- Y2ZnGa2 (P4/mbm, no. 127): DFT (r2SCAN) ρλ product along the least favorable axis 20.7 ×10⁻¹⁶ Ω m²